* amorphous mixed oxide of indium, gallium and zinc in the atomic proportions 2:1:1, In atom (bonded to 5 O; to 6 O without the defect; 2.36 Å from the defect) at an O vacancy (charge +2; the missing O was bonded to 3 In and 1 Zn; nearest metals In at 2.4 Å, Zn at 2.5 Å, In at 2.6 Å, In at 2.6 Å and In at 3.4 Å): DFT-r2SCAN (remark: such values missed their lab check, which had only other elements; a learned potential made the glass; the sign means little, as η is near 1) quadrupole coupling C_Q of ¹¹⁵In -258 MHz, field-gradient asymmetry η 0.94
* Si_Ti in the TiN(001)/m-HfO₂(010)/TiN(001) stack, in the electrode's outer plane at interface 1, at a site bonded to 5 N + 1 O, 9.4×10¹³ per cm²: LAK (remark: one site in one model) Bader charge of the Si atom 3.16 e
* the gas-phase dissociation SnMe3Br → SnMe2Br + CH3: CCSD(T)//ωB97X-D3(BJ) (remark: not checked against measurements) bond dissociation energy at 0 K 2.96 eV
* alumina, primary O recoil, corundum structure, bonded to 4 Al, 190-atom cell at 0 K, kicked about 3° off the line of one of its bonds, away from that neighbour, 45° from pointing at a bonded neighbour, 60° from the c axis, on a line that passes 1.0 Å from the O atom 4.5 Å ahead, one trajectory after a recoil of 35.7 eV: r2SCAN molecular dynamics potential energy over the perfect crystal's (at 314.44 fs) 17.89 eV
* amorphous InGaZnO4 of low density (5.53 g/cm³), O atom (bonded to 2 In and 1 Ga; 3.41 Å from the defect) at interstitial H (charge +1; as a hydroxyl; nearest metals Zn at 2.6 Å, In at 2.7 Å, In at 2.8 Å, Ga at 3.2 Å and Ga at 3.2 Å): DFT-r2SCAN (remark: such values missed their lab check; a learned potential made the glass; includes a lasting rearrangement of the glass) quadrupole coupling C_Q of ¹⁷O 5.02 MHz, field-gradient asymmetry η 0.37
* gallium nitride, defect pair of Fe incorporated on the Ga sublattice and a vacant Ga site, charge -2, spin 3, about C1 symmetry, nucleus: Fe with 4 N at 1.84 to 2.00 Å, part of the defect and with the most spin: PBEsol on HSE06 geometries (remark: not a gapped ground state in this method) net spin on the atom (in its Voronoi cell) 3.766 electrons
* amorphous mixed oxide of indium, gallium and zinc in the atomic proportions 2:1:2, O atom (bonded to 2 In and 1 Ga; to 2 In, 1 Ga and 1 Zn without the defect; 3.05 Å from the defect) at interstitial H (charge -1; as a hydroxyl; nearest metals Zn at 2.5 Å, In at 2.6 Å, Ga at 2.6 Å, Zn at 2.6 Å and Zn at 2.7 Å): DFT-r2SCAN (remark: not checked against measurements; a learned potential made the glass; it may ionize in a larger cell; metals trap two of the electrons, and in HSE06 such forms are almost never as stable as charge +1; without the cell's charged background, about 0.2 eV higher per unit of positive charge; with the core hole its sign may differ) initial-state O 1s binding-energy shift (relative to its element's mean in the defect-free film) 0.04 eV, initial-state O 1s binding-energy shift (relative to the same atom without the defect) -0.36 eV
* gas-phase dissociation Ni(acac) → Ni + acac, acac: acetylacetonato: ωB97M-V//ωB97X-D3(BJ) (remark: not checked against measurements) bond dissociation energy at 0 K 4.04 eV
* gas-phase ion-pair formation e⁻ + Zr(NEtMe)2 → Zr(NEtMe)⁻ + NEtMe⁺ (rearranged) + e⁻: ωB97M-V//ωB97X-D3(BJ) (remark: not checked against measurements; a ground state's spin is unsure; spin-contaminated) thermochemical threshold energy at 0 K 8.53 eV
* a-Nb₂O₅, one He atom, at one cell's lowest site, centred 2.65 Å from the nearest atom of the undisturbed glass, closest contact He to O 2.68 Å: PBE0-D3(BJ) on r2SCAN+rVV10 geometries (remark: not checked against measurements; a learned potential made the glass) solution energy (from the free gas, negative if bound) 0.01 eV
* α-cristobalite SiO₂(101) surface with 2.4 OSi(CH3)3 and 2.4 OH groups per nm², O atom (in O3; bonded to O, and to Si of the surface) of reacted O3 (turned into CH3O3 (with CH3 from the slab, on Si)), coverage 0.61 per nm²: r2SCAN on r2SCAN+rVV10 geometries (remark: one of several forms of this termination; other products may be lower) Bader charge of O (ground state) -0.82 e
* gaseous MnMe(CO)3, name: tricarbonyl(methyl)manganese: ωB97X-D3(BJ) (remark: a ground state's spin is unsure) shortest Mn-C distance (center to ligand) 1.790 Å, longest Mn-C distance (center to ligand) 1.963 Å, smallest C-Mn-C angle 90 degrees, largest C-Mn-C angle 160 degrees
* β-nickel monoaluminide, vacant Ni site: RPBE (remark: not checked against measurements) relaxation volume -3.5 Å³, slope of the formation energy with tensile biaxial strain in the (001) plane 22 meV/%, slope of the formation energy with tensile strain under uniaxial stress along [100] 7 meV/%
* H-covered Si(001)-2×1, reaction SiCl2(g) + H* → SiHCl2* (insertion in a surface bond) at a surface Ge atom next to Si, 2.36 nm² cell: r2SCAN+rVV10 (remark: not checked against measurements) adsorption energy before reaction (negative if bound) -0.64 eV, reaction energy (from the separated reactants to the product) -2.17 eV
* amorphous In-Zn-O with In:Zn = 1:1, Zn atom (bonded to 4 O; 3.52 Å from the defect) at an O vacancy holding one H (charge +1; as H on metal; the missing O was bonded to 1 In and 3 Zn; nearest metals Zn at 1.7 Å, In at 2.2 Å, Zn at 2.4 Å, Zn at 2.5 Å and In at 3.3 Å): LAK on r2SCAN geometries (remark: such values missed their lab check; a learned potential made the glass) quadrupole coupling C_Q of ⁶⁷Zn 22.2 MHz
* Nb₆Zn₇ in R-3m: optB88-vdW//rev-vdW-DF2 (remark: not checked against measurements) harmonic enthalpy of formation at 298 K -0.125 eV/atom
* gaseous CHCl2I, name: dichloroiodomethane: PBE0-D3(BJ)//ωB97X-D3(BJ) (remark: not checked against measurements; not a one-electron transition, so may not be a spectrum's first strong band) anion vertical detachment energy (the anion is in loosely held pieces) 3.32 eV
* a shorted capacitor of polar (Pca21) Hf0.5Zr0.5O2 (001) between Ti-ended TiN(111) electrodes, 8 cation planes thick, ordered alloy, rock-salt TiN strained to fit the film, abrupt single-domain model, polarization counted from cubic fluorite, polarized from bottom to top, with one O vacancy between cation planes 1 and 2 from the bottom, on a site that is threefold in the bulk, one per 79 Å², neutral cell: r2SCAN+rVV10 (remark: not checked against measurements; the film became distorted at an interface) vacancy formation energy (relative to O2 at 0 K, uncorrected) 6.32 eV, number of electrons that the defect gives the bottom electrode's own atoms (Bader) -0.04, number of electrons that the defect gives the top electrode's own atoms (Bader) -0.01
* dissociation of Al(CH₃CH(CH₂)CH₃)3Br* into Al(CH₃CH(CH₂)CH₃)2Br* and CH₃CH(CH₂)CH₃* on Al/Sc-terminated Al₃Sc(111): RPBE//rev-vdW-DF2 (remark: this method puts whole depositions too far uphill) reaction energy (each species adsorbed separately) -0.62 eV
* fluorinated monoclinic-phase HfO₂(-111) in a rearranged configuration carrying F, with O atoms replaced at an areal density of 4.6 nm⁻², each by 2 F, reaction O(surface) + F2(g) → 2 F(surface) + 1/2 O2(g), 1.31 nm² cell: RPBE//r2SCAN+rVV10 (remark: not checked against measurements; a rebuilt layer, which a real surface needn't reach) mean reaction energy (from zero up to this coverage) -4.13 eV
* amorphous WO₃ with 4.1 OH/nm² (model of the native oxide on W), reaction O-H* + Hf(OtBu)4 → O-Hf(OtBu)3* + tBuOH (Hf(OtBu)4 = tetrakis(tert-butoxo)hafnium), 1.46 nm² cell: optB88-vdW//r2SCAN+rVV10 (remark: not checked against measurements; one patch of a glass that a learned potential made) reaction energy (from the separated reactants to the adsorbed products) -2.31 eV, reaction energy (from the separated reactants to the separated products) -0.91 eV, desorption energy of the gaseous product 1.40 eV
* alpha-quartz germanium dioxide in P3₁21, N incorporated on the O sublattice, in its lowest form at each charge: DFT-HSE06 (remark: not checked against measurements) lowest principal value of the elastic dipole (positive if it expands the crystal) (charge -1, Fermi level at the valence band top) -1.7 eV, middle principal value of the elastic dipole (positive if it expands the crystal) (charge -1, Fermi level at the valence band top) 0.6 eV, highest principal value of the elastic dipole (positive if it expands the crystal) (charge -1, Fermi level at the valence band top) 2.0 eV
* gas-phase reaction TeH(NHMe) → TeH + NHMe: CCSD(T)//PBE0-D3(BJ) (remark: not checked against measurements; spin-orbit coupling is treated only roughly) bond dissociation enthalpy at 298 K 190.2 kJ/mol
* zinc-blende InSb in F-43m, Cr on In's site: DD-RSH-CAM (remark: this method missed its lab check) highest stable charge 0.00 e, lowest stable charge -1 e